## Ga3AlP2As2 (space group R3m)
DFT (LDA) results
ΔE_f: -0.41 eV per atom

## ScCoFeGe2 (space group I-4m2)
DFT-PBEsol results
ΔE_f: -0.52 eV per atom

## Ir4P4TeSe3 (space group R3)
hybrid DFT (HSE06) results
ΔE_f: -0.78 eV per atom

## delta-Ni2Al3 (space group P-3m1)
PET-OMat-S (machine-learned potential) results
ΔE_f: -0.61 eV per atom
observed: formation enthalpy = -67.5 kcal/mol (298 K)

## Sr2Ca2Bi2S (space group I4/mmm)
hybrid DFT (HSE06) results
ΔE_f: -1.41 eV per atom

## CsAuCuTe2 (space group Cmme)
hybrid DFT (HSE06) results
remark: doubtful: it relaxed to a cell whose proportions differ from the given one's by over 8%
ΔE_f: -0.48 eV per atom

## MgPdCuGa (space group F-43m)
DFT-PBEsol results
ΔE_f: -0.43 eV per atom

## ZrTeH2 (space group R3m)
hybrid DFT (HSE06) results
ΔE_f: -0.70 eV per atom

## KSrHgBi (space group F-43m)
DFT (r2SCAN) results
ΔE_f: -0.71 eV per atom

## Mg2NaInSe4 (space group Cm)
WC results
ΔE_f: -1.00 eV per atom

## Cd3SnSe4 (space group Pm-3m)
DFT (r2SCAN) results
ΔE_f: -0.58 eV per atom

## Au5Cu (space group P4/mmm)
PET-MAD-S 1.6 (machine-learned potential) results
ΔE_f: -0.02 eV per atom

## NiAl (space group P2_13)
DFT (r2SCAN) results
ΔE_f: -0.64 eV per atom
observed: NiAl (cubic, Pm-3m): formation enthalpy = -118.4 kJ/mol (298 K)

## MoV3C4 (space group Pmm2)
PET-OMat-S (machine-learned potential) results
ΔE_f: 0.17 eV per atom

## LaPt3Al2 (space group P6/mmm)
DFT-PBEsol results
ΔE_f: -1.10 eV per atom

## Hf2SnTe3H6 (space group Cm)
DFT (r2SCAN) results
ΔE_f: -0.15 eV per atom